Cr6GaBi (P-6m2) | LDA (remark: doubtful) | V/N 13.1 Å^3/atom